Simulation summary

At the HSE06 level, Y substituting for Al paired with a native O interstitial (Y_Al–O_i) in alpha-Al2O3 (charge +2, spin 1, about C1 symmetry, nucleus: Al with 6 O at 1.80 to 2.04 Å, 3.19 Å from the atom with the most spin) (remark: the isotropic part lacks core polarization) shows a principal ²⁷Al hyperfine value (smallest in size) of 4.33 MHz, a principal ²⁷Al hyperfine value (middle in size) of 5.36 MHz and a principal ²⁷Al hyperfine value (largest in size) of 11.2 MHz.
At the transition-state theory on r2SCAN on r2SCAN+rVV10 geometries level, one H2O molecule in glassy Nb2O5 (remark: not checked against measurements; a learned potential made the glass; may hold only below about 10^-8 Pa; for the intact gas, which may also react with the glass; uncertain by an order of magnitude or more; a real film may be far more permeable; in some cells one of the path's saddles is unconfirmed, so the barrier may be too low, or a lower path may be missing, or what the saddle joins is unconfirmed, or the barrier is only a lower bound for its path, or the energy may include a settling of the glass) shows a log10 of the permeability in mol/(m s Pa) (dilute gas, 25 °C, median over 5 cells) of -22.7.
At the optB88-vdW//rev-vdW-DF2 level, the reaction Mo(PhMe)2* → Mo(cyclo[C(CH2)CHCHCHCHCH])(PhMe)* + H* on Mo(110) precovered with 9.1 NH per nm² (slab cell with a surface area of 1.75 nm²) (remark: the same calculation in rev-vdW-DF2 missed its lab check on clean surfaces' barriers; the layer has a lower arrangement that the search missed; the barrier may be too high, as the path starts above the reactants' lowest state; the layer rearranges into a higher form than its reference, and a lower one may exist; any barrier to entering the layer is left out) shows an energy of the transition state relative to the gas-phase reactant of 0.17 eV.
At the HSE06 level, a substitutional Sn atom paired with a single vacancy (Sn_C–V_C) in cubic diamond (C) (charge -1, spin 1/2, about C2h symmetry, nucleus: C with 4 C at 1.51 to 1.55 Å, 1.51 Å from the atom with the most spin, mean of 4 alike) shows a principal ¹³C hyperfine value (smallest in size) of -6.44 MHz, a principal ¹³C hyperfine value (middle in size) of -7.66 MHz, a principal ¹³C hyperfine value (largest in size) of -8.21 MHz and a core-polarization part of the isotropic ¹³C hyperfine coupling of 0.63 MHz.
At the binary-encounter-Bethe (BEB) theory on Hartree-Fock orbitals with an ωB97M-V threshold level, gaseous Ge(OH)3 (name: trihydroxogermanium) (remark: this method missed its lab check) shows a peak total electron-impact ionization cross section of 7.94 Å².
According to LAK with a full core hole on r2SCAN geometries, an O atom (of a hydroxyl; neighbours Zn at 1.95 Å (which has 4 O), Zn at 2.07 Å (4 O), Zn at 2.17 Å (4 O); H at 1.011 Å; 1.01 Å from the defect) at interstitial H (charge +1; as a hydroxyl; nearest metals Zn at 2.3 Å, Zn at 2.4 Å, Zn at 2.8 Å, Zn at 2.8 Å and Zn at 2.8 Å) in amorphous In-Zn mixed oxide with a molar In-to-Zn ratio of 1:5 (broadening of 1 eV, energy axis shifted so the ZnO peak matches experiment) (remark: such values missed their lab check; a learned potential made the glass) has an onset of the O K-edge absorption (where the cross-section reaches 0.25 Mb) of 533.38 eV, a centroid of the O K-edge absorption (over 528 to 548 eV) of 539.56 eV, a peak energy of the O K-edge absorption (1st of 2 peaks) of 535.3 eV and a peak energy of the O K-edge absorption (2nd of 2 peaks) of 539.3 eV.
According to rev-vdW-DF2//r2SCAN+rVV10, the removal of one surface atom as SiCl4(g) on initially bare Si-Co-Si-trilayer-terminated CoSi2(111) after adsorption of 16.4 Cl per nm² (1.10 nm² slab cell) (remark: not checked against measurements; a rebuilt layer, which a real surface needn't reach; an upper bound; r2SCAN+rVV10's magnetism here may be an artefact) has a removal energy (at the easiest site found, with any ligands taken from the surface) of -1.27 eV.
According to r2SCAN+rVV10 on rev-vdW-DF2 geometries, an ordered monolayer of the thiol C11H25NS (R-SH → RS* + ½ H2, R = 11-aminoundecyl) on clean NiAl(110) (remark: this kind of calculation missed its lab check) has a packing density with the lowest energy per molecule (out of 3.46 and 4.33) of 3.46 molecules/nm².
According to r2SCAN molecular dynamics, one impact of a neutral 25 eV Ar atom on Cu(111) with 9.1 nm⁻² of Cl added to the clean surface (normal incidence, aimed 0.1 Å from the highest Cu atom, on a line passing 1.83 Å from Cl 1.6 Å above the top and 1.97 Å from Cl 1.6 Å above the top, slab at 0 K, depth measured below the host's highest atom, negative above it) (remark: one trajectory, not a mean) has a gain in potential energy (at 81.1 fs) of 7.35 eV, a gain in potential energy (at 114.7 fs) of 10.48 eV, a gain in potential energy (at 145.1 fs) of 13.06 eV, a gain in potential energy (at 176.4 fs) of 13.47 eV, a gain in potential energy (at 207.6 fs) of 7.02 eV and a gain in potential energy (at 247.8 fs) of 8.15 eV.
At the ωB97M-V//ωB97X-D3(BJ) level, the gas-phase dissociative electron attachment e⁻ + WCl5(NHtBu) → WCl5 + NHtBu⁻ (remark: not checked against measurements) shows a thermochemical threshold energy at 0 K of 1.26 eV.
According to HSE06-D3(BJ)//r2SCAN+rVV10, the etch step *Si + *NH2 + HBr(g) → *Si-Br + NH3(g) (HBr turning NH2 into NH3; once the site has reacted with 2 HBr) on β-Si3N4(0001) (clean surface) (A_cell = 1.50 nm²) (remark: not checked against measurements; a higher saddle may lie on the way; a ligand bridges two atoms, which the equation doesn't show; includes a rearrangement after desorption; the surface is metastable, as it has a lower form) has an overall barrier (largest rise from any state to a later one, desorption included) of 2.11 eV.
At the r2SCAN level, the F-43m CdTe host with bromine incorporated at 1.56% of the tellurium lattice positions (2.3×10²⁰ cm⁻³) (non-SOC calculation, ordered array of charge-neutral dopants, undoped r2SCAN+rVV10 cell parameters) (remark: the same calculation in HSE06 missed its lab check) shows a rise of the absorption edge (undoped host with as many electrons in rigid bands) of 0.850 eV, an optical effective mass (undoped host with as many electrons in rigid bands) of 0.275 m_e and a unscreened plasma energy (undoped host with as many electrons in rigid bands) of 1.06 eV.
According to r2SCAN, in-plane H diffusion along the coincidence interface between Cu(111) and Si-terminated 3C-SiC(111) (coincidence-site match of 13:9 surface cells, θ = 13.9°, SiC strain -1.4%, -1.4%) (remark: this method missed its lab check; an idealized interface) has an energy of the substitutional H above the most stable state of H there of 0.40 eV and an energy of the interstitial H above the most stable state of H there of 0.00 eV.
According to LAK with a full core hole on r2SCAN geometries, an O atom (neighbours Ga at 1.89 Å (which has 4 O), Zn at 1.99 Å (4 O), Zn at 2.02 Å (4 O), Ga at 2.08 Å (5 O)) in amorphous InGaZnO4 (cooled at 270 K/ps) (defect-free, quenched sample 8, 1 eV broadening, energy scale calibrated to ZnO's measured peak) (remark: such values missed their lab check; a learned potential made the glass) has an onset of the O K-edge absorption (where the cross-section reaches 0.25 Mb) of 532.51 eV, a centroid of the O K-edge absorption (over 528 to 548 eV) of 538.92 eV, a peak energy of the O K-edge absorption (1st of 3 peaks) of 534.9 eV, a peak energy of the O K-edge absorption (2nd of 3 peaks) of 537.8 eV and a peak energy of the O K-edge absorption (3rd of 3 peaks) of 541.0 eV.
According to PBE0-D3(BJ)/SMD//B3LYP-D4, the aqueous cleavage of the Si-O bond of Si(OH)2-O in the ring Si(OH)2O(SiH2O)4 (a cluster model of SiO2) by HF with H3PO4 (explicit solvation by 3 extra waters, 1 molar etchant in preassociated form, associative channel) (remark: this method missed its lab check; in ωB97M-V/SMD it lies below a neighboring minimum, so is no barrier from that side) has a Gibbs energy of the second transition state relative to the separated reactants (H transfer, 25 °C) of 26.0 kJ/mol.
At the RPBE//r2SCAN+rVV10 level, the removal of one surface atom as H2O(g) on pristine rutile GeO2(110) after adsorption of 3.7 HCl/nm² (1.07 nm² slab cell) (remark: not checked against measurements; an upper bound; sensitive to the slab's thickness) shows a removal energy (at the easiest site found, with any ligands taken from the surface) of 2.19 eV.
At the DD-PBE0 on r2SCAN geometries level, an added W atom in a-SiO2 (charge state q = 0, arithmetic mean over cells) (remark: not checked against measurements; a learned potential made the glass; an electronic state is unsure; a lower path may be missing) shows a barrier to migrate 10 Å from its lowest site of 3.07 eV.
At the r2SCAN+rVV10 level, the reaction SiH2Cl2(g) + H* → SiH2Cl* + HCl(g) (exchange with a surface group; the molecule's Cl atom bonds to the surface group's H atom, and the rest of the molecule stays on the surface) at a surface N atom on H-covered AlN(000-1) (top layer 75% H-covered, surface cell of 1.00 nm²) shows a zero-point correction to the activation barrier (from the adsorbed state) of -0.18 eV, a zero-point correction to the transition-state energy (relative to the separated reactants) of -0.13 eV, a zero-point correction to the adsorption energy before reaction of 0.05 eV and a zero-point correction to the reaction energy (from the separated reactants to the separated products) of -0.12 eV.
At the rev-vdW-DF2//r2SCAN+rVV10 level, GaEt3 adsorbed on fluorinated anatase TiO2(101), with 5.2 terminal F and 5.2 bridging F per nm² (not dissociated, surface concentration 0.86E14 cm-2) (remark: not checked against measurements; partly dissociated, with a bond stretched by over 18%; the gap nearly closes, so it's sensitive to the cell and method) shows an adsorption energy (negative if bound) of -0.90 eV.
According to HSE06, interstitial O atom in the vicinity of the a-HfO2/a-InGaZnO4 interface (0.8 Å into the amorphous InGaZnO4 from interface 2, bonded to 1 Hf + 1 In + 1 O at charge +1, bonded to 1 Ga + 2 Hf at charge -2) (remark: one site in one model; a metastable level; the glass itself may hold the carrier; includes a wider rearrangement of the stack; the defect moves or rebonds away from this site; not converged with the cell's size; its depth differs with its charge; this method missed its lab check) has a transition level above valence band of amorphous InGaZnO4 (-1/-2) of 1.70 eV, a transition level below conduction band of amorphous InGaZnO4 (-1/-2) of 0.93 eV, a transition level above valence band of amorphous HfO2 (-1/-2) of 1.16 eV and a transition level below conduction band of amorphous HfO2 (-1/-2) of 4.39 eV.
At the r2SCAN+rVV10 level, the reaction Al-O + H2S → Al-SH + H-O of one molecule with one Al-O bond in glassy LaAlO3 (product end of the path, representative 1.76 Å Al–O bond, Al with 4 O, departing O with 2 Al and 1 La at 120° and 134° to the bond) (remark: a learned potential made the glass; other bonds change too; the molecule falls apart with no barrier; the attacked bond doesn't fully break) shows a distance from the attacked Al to the leaving O of 1.87 Å, a distance from the attacked Al to the molecule's S of 2.71 Å, a distance from the molecule's S to the transferred H of 3.11 Å and a distance from the leaving O to the transferred H of 0.99 Å.
At the HSE06 level, an O vacancy near the interface of orthorhombic Hf0.5Zr0.5O2(100) on amorphous Al2O3 (5.9 Å into the orthorhombic Hf0.5Zr0.5O2 from interface 1, at a site bonded to 1 Hf + 2 Zr) (remark: one site in one model; this method missed its lab check; includes rebonding) shows a mass-weighted displacement ΔQ between the charge states (0/-2) of 8.4 amu^½ Å.
At the optB88-vdW//rev-vdW-DF2 level, the SiF2I2–NiSi(010) adsorption system (nickel/silicon surface termination, Miller indices in the b < a < c setting) (remark: the same calculation in rev-vdW-DF2 missed its lab check) shows an adsorption energy (negative if bound) of -0.67 eV and a formation energy (against HF(g), SiH4(g), HI(g) and H2(g)) of -4.56 eV.
According to HSE06 ΔSCF on r2SCAN geometries, a Zn atom (neighbours O at 1.91, 1.91 and 2.09 Å; H at 1.64 Å; nearest metal Zn at 3.05 Å; 1.64 Å from the defect) at interstitial H (charge -1; as H on metal; nearest metals Zn at 1.6 Å, In at 1.9 Å, In at 2.8 Å, Ga at 3.1 Å and In at 3.4 Å) in amorphous In-Ga-Zn-O (In:Ga:Zn = 3:2:1) (remark: not checked against measurements; a learned potential made the glass; usually not the lowest form at this charge; includes a lasting rearrangement of the glass; without the cell's charged background, about 0.2 eV higher per unit of positive charge) has a core-level Zn 2p binding-energy shift (relative to its element's mean in the defect-free film) of -0.03 eV.